r2SCAN meta-GGA predicts that Fe migration by the interstitial mechanism in InGaZnO4 (space group P2/m) (with its cations ordered, path: the lowest for long-range travel along one line, charge +3) (remark: the supercell may bias an open shell's anisotropy; not checked against measurements) has a ∂E<sub>m</sub>/∂ε<sub>biax</sub> in the (001) plane, tensile strain positive of -40 meV/% and a dE_m/dε (uniaxial stress ∥ [100], tensile ε > 0) of -46 meV/%.

r2SCAN meta-GGA predicts that Si substituting for Mo at the coincidence interface of tetragonal MoSi2(110) with Ti(0001) (substituting on the most open Mo site, one antisite atom per 0.71 nm², matched at 4:9 surface cells, rotated by 0.1°, Ti strained by 2.8% and 2.5%) (remark: not checked against measurements; an idealized interface, with no sites tried inside the Ti) has a solute binding energy relative to a substitutional site in bulk MoSi<sub>2</sub>, negative if bound of -4.97 eV.

ωB97M-V/C-PCM//B3LYP-D4 predicts that the splitting of the silicon model compound Si(OH)<sub>3</sub>-SiH<sub>3</sub> at the Si-Si bond by the F⁻ anion in water (2 added explicit waters, c(etchant) = 1 mol/L, along the associative path) (remark: this method missed its lab check; B3LYP-D4 and ωB97M-V disagree, so the saddle may be misplaced) has a Gibbs free energy of activation ΔG‡ at 25 °C for the greatest climb from the reactants or any previously reached minimum of 35.6 kJ/mol and a log10(k<sub>Eyring</sub>/s⁻¹) per bond at 25 °C with 1 mol/L etchant of 6.6.

RPBE//r2SCAN+rVV10 predicts that the reaction OH(surface) + HBr(g) → Br(surface) + H2O(g) on amorphous HfO2 with 6.7 OH per nm², after replacing 6.7 OH per nm² by Br (1.20 nm² cell) (remark: not checked against measurements; a rebuilt layer, which a real surface needn't reach; one patch of a glass that a learned potential made) has a cumulative average reaction energy up to this coverage, starting from zero of -0.07 eV and a mean energy of reaction for raising the coverage from 5.0 per nm² to this value of 0.31 eV.

RPBE on rescaled rev-vdW-DF2 geometries predicts that C in place of one Ni atom 0.1 Å below the Ni/Si-terminated NiSi(010) surface (axes b < a < c, C relaxes off the site) (remark: the same calculation in rev-vdW-DF2 missed its lab check on pure metals; a host atom moved far off its site) has a reaction energy for replacing one Ni with C, consuming CH<sub>4</sub>(g) and forming 2 H<sub>2</sub>(g) and ferromagnetic Ni(s) of 2.96 eV and an energy of segregation from the corresponding site 5.0 Å deep to this site (negative if favorable) of -1.82 eV.

HISS + transition-state theory with r2SCAN prefactors predicts that O-site vacancy in amorphous quaternary In–Ga–Zn–O, In:Ga:Zn = 2:1:3 (model 4 (162 atoms/cell)) (remark: a learned potential made the glass; not checked against measurements; corrected for the glass's own relaxation) has an activation energy for defect diffusion (charge +2, 100–400 °C) of 1.86 eV and a log D<sub>0</sub> (base 10, D<sub>0</sub> in cm²/s) from the Arrhenius relation D = D<sub>0</sub> exp(-E<sub>a</sub>/kT), q = +2, 100 to 400 °C of -1.4.

RPBE-D3//r2SCAN+rVV10 predicts that SiMe3Cl adsorbed on fluorinated rutile SnO2(110), with 4.7 terminal F and 4.7 bridging F per nm² (molecular adsorbate, areal density 0.78 nm⁻²) (remark: not checked against measurements; depends on the slab's thickness) has an E<sub>ads</sub> (negative for stable adsorption) of -0.45 eV.

ωB97X-D3(BJ) predicts that gaseous SiClI2⁺ (singlet, cation of: chlorodiiodosilyl radical) has a zero-point vibrational energy of 0.120 eV.

PBE0-D3(BJ)//ωB97X-D3(BJ) gives gaseous ZrF(NMe2) (name: (dimethylamido)fluorozirconium) (remark: not checked against measurements; a ground state's spin is unsure) a vertical ionization energy of 6.35 eV, an adiabatic ionization potential of 6.08 eV, an EA_v of 0.52 eV and an adiabatic electron affinity EA_ad of 0.58 eV.

PBE0-D3(BJ) predicts that the gas-phase reaction Mo(EtCp)2H2 + H2 → Mo(EtCp)H3 + EtCpH (remark: not checked against measurements; a ground state's spin is unsure) has a ΔH<sub>rxn</sub> at 298 K of 317.0 kJ/mol and a ΔS of reaction at T = 298 K and p = 1 bar of 124 J/(mol K).

DFT (PBEsol) gives wurtzite GaN with Ca on 4.17% of the cation sites and Si on 4.17% of the cation sites (stress-free, one quasi-random Ga44Ca2Si2N48 cell) (remark: the same calculation in HSE06 missed its lab check) a calculated VBM–CBM gap (counting any defect levels) of 1.82 eV.

rev-vdW-DF2 on r2SCAN+rVV10 geometries gives one Ne atom in amorphous Si3N4 (at one cell's lowest site, centred 2.59 Å from the nearest atom of the undisturbed glass, closest contact Ne to N 2.63 Å) (remark: not checked against measurements; a learned potential made the glass) a solution energy (relative to the free gas, negative if bound) of 0.29 eV.

transition-state theory on RPBE with PBEsol's prefactor predicts that a single Rh adatom at an Mg-substituted A-type step of Rh(111), with every second edge atom replaced by Mg (remark: the same calculation in r2SCAN+rVV10 missed its lab check on barriers; the adatom is metastable, as it's lower once it enters or rearranges the surface; the added element's arrangement is assumed) has a periphery-diffusion hopping rate per path along the foot of the step at 25 °C of 0.71 s⁻¹, a periphery-diffusion hopping rate per path along the foot of the step at 100 °C of 260 s⁻¹, a periphery-diffusion hopping rate per path along the foot of the step at 250 °C of 210000 s⁻¹ and a periphery-diffusion hopping rate per path along the foot of the step at 400 °C of 9e+06 s⁻¹.

rev-vdW-DF2 on r2SCAN+rVV10 geometries predicts that the reaction Si-O + H2O → Si-OH + H-O of one molecule with one Si-O bond in amorphous phase of Hf<sub>2</sub>Si<sub>2</sub>O<sub>5</sub>N<sub>2</sub> (average of 3 typical bonds) (remark: the same calculation in r2SCAN+rVV10 missed its lab check on reaction energies; a learned potential made the glass; the search is unsure in glasses with a metal; at some sites the attacked bond doesn't fully break) has a ΔE<sub>rxn</sub> (vs. free molecule + empty glass, negative = favourable) of 0.49 eV.

r2SCAN+rVV10 gives the band of the Si-F stretch of F bonded to Si (mixed with the motion of the slab's own bonds; 4 modes per cell) on amorphous SiO<sub>2</sub> with 4.1 × 10¹⁴ F atoms/cm² (cell area 1.5 nm²) (remark: such values missed their lab check in r2SCAN+rVV10; one small patch, and a learned potential made the glass) a minimum harmonic wavenumber among the band's modes of 952 cm-1, a highest harmonic normal-mode frequency within the band of 986 cm-1, a harmonic IR band position for out-of-plane polarization of 973 cm-1 and a harmonic vibrational wavenumber for polarisation in the surface plane of 957 cm-1.

HSE06 hybrid DFT gives a Hf atom (bonded to 7 O at 2.04 to 2.26 Å; 6.4 Å into the orthorhombic HfO2 from the interface) in a stack of orthorhombic HfO2(100) on amorphous Al2O3 (remark: one small model of the interface) an IAO partial charge on Hf in the ground state of 1.55 e.

ωB97X-D3(BJ) gives the gas-phase oxidative addition IrCp(CO) + Si2H6 → Ir(SiH3)2Cp(CO) a molar reaction entropy Δ<sub>r</sub>S at T = 298 K and p = 1 bar of -187.2 J/(mol K) and a ΔZPVE from reactants to products of 11.9 kJ/mol.

ωB97X-D3(BJ) predicts that gaseous RuH(NHSi(OSiH3)3)(chd)(CO)2 (chd: 1,3-cyclohexadiene) (remark: a species has a lower, rearranged form) has a μ of 5.15 D.

r2SCAN+rVV10 + SOC gives tin atom replacing bismuth in a free-standing BiOCl monolayer (remark: such values missed their lab check) a (-/+) charge transition level above the VBM of 1.75 eV, a (-/+) charge transition level below the CBM of 1.09 eV and a vacuum-aligned ε(+1/-1) of -5.98 eV.

r2SCAN on HSE06 geometries gives a P dopant on a Ga site (P<sub>Ga</sub>) in gallium monoarsenide (charge +1, spin 1/2, about C3v symmetry, nucleus: P with 4 As at 2.42 to 2.46 Å, part of the defect, 2.46 Å from the atom with the most spin) a spin density integrated over the atom's Voronoi cell of 0.099 electrons.

optB88-vdW//rev-vdW-DF2 gives CHNH* dissociation into CH* and NH* on Ru(0001) (remark: the same calculation in rev-vdW-DF2 missed its lab check) a barrier height from the adsorbed reactant to the transition state of 0.89 eV.

RPBE gives a single Ru adatom on a coherently strained Rh bilayer on a substrate of Ir(111) (remark: not checked against measurements; functionals disagree on its spin; the added element's arrangement is assumed) a hopping barrier along the easiest diffusion direction of 0.263 eV.

scalar-relativistic PBE0 gives an isolated neutral N–Ga atom pair (lowest-energy state found, with respect to the isolated atoms) (remark: not checked against measurements) an interaction potential at an internuclear distance of 1.5 Å of -0.315 eV and an interaction potential at an internuclear distance of 1.6 Å of -1.410 eV.

r2SCAN+rVV10 predicts that the removal of one surface atom as SiF4(g) on Si(111), with one H on each top Si atom, after adsorbing 5.2 HF per nm² (1.15 nm² cell) (remark: not checked against measurements; a rebuilt layer, which a real surface needn't reach; an upper bound) has a lowest removal energy found among the sites, with any ligands supplied by the surface of 0.15 eV.

PBE0-D3(BJ) gives the gas-phase reaction W(CO)5(PH3) → W(CO)4(PH3) + CO a r(W-C), leaving ligand, reactant geometry of 2.039 Å, a Wiberg-Mayer bond order to the leaving group (total) of 0.85, a relaxed force constant of the breaking bond of 250 N/m, a Bader charge of the leaving ligand in the reactant of -0.30 e and a bond snapping energy (electronic, unrelaxed fragments) of 227 kJ/mol.

CCSD(T)//ωB97X-D3(BJ) gives the gas-phase dissociation PtI3 → PtI2 + I (remark: not checked against measurements; includes a large, rough spin-orbit shift) a bond dissociation energy (BDE) at 0 K of 1.29 eV.

DFT-LDA gives (Al, Nb) co-doped monoclinic HfO<sub>2</sub> (P21/c) with 3.12% Al and 3.12% Nb on the cation sites (unstressed, disorder represented by a single Hf<sub>30</sub>AlNbO<sub>64</sub> quasirandom cell) (remark: not checked against measurements) an orientationally averaged ε<sub>∞</sub> of 5.02.

r2SCAN+rVV10 gives polar orthorhombic (Pca21) ZrO2 with Gd on 6.25% of the cation sites and compensating vacancies on 1.56% of the O sites (clamped to the polar phase's (001) plane at -3% biaxial strain, in its own lowest orientation, one quasi-random Zr30Gd2O63 cell) (remark: not checked against measurements) a shortest lattice parameter of the pseudocubic cell of 4.935 Å, an intermediate pseudocubic lattice parameter of 5.118 Å and a longest cell edge in the pseudocubic setting of 5.348 Å.

transition-state theory on CCSD(T)//PBE0-D3(BJ) gives the gas-phase reaction Hf(MeCp)2Me(OMe) + HF → Hf(MeCp)2F(OMe) + CH4 (remark: not checked against measurements; the barrier from the reactants' complex may be much higher) a log10 of the pseudo-first-order rate constant in s⁻¹ at 100 Pa of co-reactant and 200 °C of 0.3, a log10 of the pseudo-first-order rate constant in s⁻¹ at 100 Pa of co-reactant and 300 °C of 0.7 and a log10 of the pseudo-first-order rate constant in s⁻¹ at 100 Pa of co-reactant and 400 °C of 0.9.

HSE06 hybrid DFT predicts that a F dopant on a C site (F<sub>C</sub>) in 4H-carborundum (space group P6<sub>3</sub>mc) (4H, C(h) site, q = +3) has a minimum fluorine–silicon separation r<sub>min</sub> of 1.91 Å, a F–Si distance (2nd to 3rd nearest Si atoms) of 2.24 Å and an interatomic distance r(F–Si) to the 4th closest Si atom of 2.34 Å.

scalar-relativistic r2SCAN predicts that an isolated pair of neutral Li and Cs atoms (lowest electronic state found, classical scattering by the repulsive part of the potential, by centre-of-mass energy) (remark: not checked against measurements) has a σ<sub>MT</sub>(E = 100 eV) of 2.57 Å², a σ<sub>MT</sub>(E = 300 eV) of 1.28 Å², a σ<sub>MT</sub>(E = 1000 eV) of 0.528 Å² and a σ<sub>MT</sub>(E = 3000 eV) of 0.208 Å².

r2SCAN ΔSCF predicts that a C–O defect pair (C<sub>Ge</sub>–O<sub>i</sub>) in germanium (at the measured lattice, charge 0, atom: Ge with 1 O at 1.77 Å, 1 C at 2.05 Å and 2 Ge at 2.49 Å, 1.8 Å from the defect) (remark: such values missed their lab check; one k-point can split like atoms by about 0.3 eV; it made Ge-O's shifts about four times too small) has a binding-energy shift of the Ge 2p photoemission peak from its position in the defect-free material of 0.55 eV.